First-principles data

Compound	Space group	Functional	Conduction-band effective mass [m0]
SnSb₃(PO₄)₄	#6	r2SCAN meta-GGA	6.70
Ba5P3	P63/mcm	r²SCAN+rVV10	0.67
Tl₂NiI₂Cl₂	#69	r²SCAN+U+rVV10	47.00
KRuCl4	P-1	r²SCAN+rVV10	8.80
Cu₂MnBr₈	#2	r²SCAN+U+rVV10	4.40
K2Os(OH)6	P-1	r2SCAN meta-GGA	31.00